[r2SCAN+rVV10] Sn2MgSrO6 (space group R3): net magnetization = 0.00 μB per atom
[DFT-r2SCAN] Cu2HfSi2 (space group Cmcm): net magnetization = 0.00 μB per atom